V-Co-Ni compound VCo$_{2}$Ni in R$\bar{3}$m | PBEsol+DMFT | largest lasting moment of a d shell in the paramagnet 0.223 μB | largest instantaneous moment of a d shell 1.863 μB | mass enhancement of the quasiparticles 1.526
NiCo2Pd in P3m1 | PBEsol+DMFT | largest lasting moment of a d shell in the paramagnet 1.111 μB | largest instantaneous moment of a d shell 1.736 μB | mass enhancement of the quasiparticles 2.492
palladium nickel antimonide PdNiSb in F$\bar{4}$3m, Si$_\text{Sb}$ center, 1/8 substitution | PBEsol+DMFT | largest lasting moment of a d shell in the paramagnet 0.086 μB | largest instantaneous moment of a d shell 0.977 μB
sodium lithium manganese sulfide NaLiMnS$_{2}$ in P1 | PBEsol+DMFT | largest lasting moment of a d shell in the paramagnet 4.752 μB | largest instantaneous moment of a d shell 4.778 μB
cobalt rhodium antimonide CoRhSb$_{4}$ in Pc | PBEsol+DMFT | largest lasting moment of a d shell in the paramagnet 0.033 μB | largest instantaneous moment of a d shell 1.354 μB | mass enhancement of the quasiparticles 1.128
Co-Ni-Al compound CoNi$_{2}$Al$_{2}$ in R$\bar{3}$m, (10$\bar{1}$1) surface, 9.1 Å slab | PBEsol+DMFT | largest lasting moment of a d shell in the paramagnet 0.393 μB | largest instantaneous moment of a d shell 1.418 μB | mass enhancement of the quasiparticles 1.739
Ni$_{2}$La$_{3}$N$_{3}$P$_{2}$ in I4/mmm | PBEsol+DMFT | largest lasting moment of a d shell in the paramagnet 0.010 μB | largest instantaneous moment of a d shell 0.783 μB | mass enhancement of the quasiparticles 1.027
silver cobalt tin selenide Ag$_{2}$CoSn$_{3}$Se$_{8}$ in R$\bar{3}$m, V$_\text{Se}$ (q = 0) center (next to 1 Ag and 3 Sn), supercell of 28 atoms | PBEsol+DMFT | largest lasting moment of a d shell in the paramagnet 0.893 μB | largest instantaneous moment of a d shell 1.579 μB
1T-NbSe$_{2}$, Ni$_\text{Nb}$ center, dopant: Ni, 11.1% | PBEsol+DMFT | largest lasting moment of a d shell in the paramagnet 0.205 μB | largest instantaneous moment of a d shell 1.713 μB
Mg-Y-Sc-Co compound Mg$_{6}$YSc$_{3}$Co$_{4}$ in Cm | PBEsol+DMFT | largest lasting moment of a d shell in the paramagnet 0.256 μB | largest instantaneous moment of a d shell 1.421 μB | mass enhancement of the quasiparticles 1.331
NiB$_{2}$SiO$_{6}$ in R$\bar{3}$ | PBEsol+DMFT | largest lasting moment of a d shell in the paramagnet 1.890 μB | largest instantaneous moment of a d shell 1.918 μB
titanium tantalum nitride TiTaN in P3m1, Zr$_\text{Ti}$ center, dopant: Zr, 25% | PBEsol+DMFT | largest lasting moment of a d shell in the paramagnet 0.077 μB | largest instantaneous moment of a d shell 1.484 μB
barium vanadium sulfide BaVS$_{3}$, (110) thin film, about 11 Å thick, with selenium in place of the outermost sulfur | PBEsol+DMFT | largest lasting moment of a d shell in the paramagnet 0.899 μB | largest instantaneous moment of a d shell 1.899 μB | mass enhancement of the quasiparticles 1.839
α-V$_{2}$Zn$_{3}$O$_{8}$ | PBEsol+DMFT | largest lasting moment of a d shell in the paramagnet 0.017 μB | largest instantaneous moment of a d shell 1.478 μB
nickel tantalum oxide NiTa$_{2}$O$_{6}$ in P4$_{2}$/mnm, Rh$_\text{Ni}$ center, 1/4 substitution | PBEsol+DMFT | largest lasting moment of a d shell in the paramagnet 1.871 μB | largest instantaneous moment of a d shell 1.912 μB
scandium manganese titanium oxide Sc$_{2}$MnTiO$_{6}$ in R3, Cu$_\text{Mn}$ center, 1/4 substitution | PBEsol+DMFT | largest lasting moment of a d shell in the paramagnet 4.763 μB | largest instantaneous moment of a d shell 4.787 μB
MnCoPtGa, (110) film, about 8 Å thick, with Fe for the outermost Co | PBEsol+DMFT | largest lasting moment of a d shell in the paramagnet 3.864 μB | largest instantaneous moment of a d shell 3.967 μB
Co-Ni-Al compound Co$_{2}$NiAl in I$\bar{4}$m2, (100) surface, 7.3 Å slab | PBEsol+DMFT | largest lasting moment of a d shell in the paramagnet 1.410 μB | largest instantaneous moment of a d shell 1.782 μB | mass enhancement of the quasiparticles 2.837
Hf-Rh-Co compound Hf$_{3}$RhCo$_{2}$ in P4/mmm, V$_\text{Co}$ (q = 0) center, supercell of 24 atoms | PBEsol+DMFT | largest lasting moment of a d shell in the paramagnet 0.616 μB | largest instantaneous moment of a d shell 1.506 μB
lanthanum iridium nickel phosphide La$_{2}$Ir$_{3}$NiP$_{4}$ in P$\bar{4}$m2 | PBEsol+DMFT | largest lasting moment of a d shell in the paramagnet 0.120 μB | largest instantaneous moment of a d shell 0.996 μB
scandium niobium germanide ScNbGe in I4/mmm | PBEsol+DMFT | largest lasting moment of a d shell in the paramagnet 0.106 μB | largest instantaneous moment of a d shell 1.726 μB | mass enhancement of the quasiparticles 1.046
iron silicide Fe$_{11}$Si$_{5}$ in Pm$\bar{3}$m, Ag$_\text{Si}$ center (site 1 of 3), 1/10 substitution | PBEsol+DMFT | largest lasting moment of a d shell in the paramagnet 2.303 μB | largest instantaneous moment of a d shell 2.580 μB
Ni2PbPtO6 in R3, Al substituting for Pb, 1 in 4 | PBEsol+DMFT | largest lasting moment of a d shell in the paramagnet 1.776 μB | largest instantaneous moment of a d shell 1.860 μB
VSe5 in Cmcm, sheet, 2 layers | PBEsol+DMFT | largest lasting moment of a d shell in the paramagnet 1.236 μB | largest instantaneous moment of a d shell 1.982 μB